Calculated properties

amorphous InGaZnO4 with a low mass density of 5.24 g cm⁻³, 10 non-hydroxyl O atoms (those within 4 Å of the defect) at interstitial H (charge +1; as a hydroxyl; nearest metals Ga at 2.4 Å, Zn at 2.7 Å, Zn at 2.9 Å, Zn at 2.9 Å and Ga at 3.1 Å) | r²SCAN (remark: not checked against measurements; a learned potential made the glass; without the cell's charged background, about 0.2 eV higher per unit of positive charge) | mean initial-state O 1s binding-energy shift (relative to the same atoms without the defect): 0.10 eV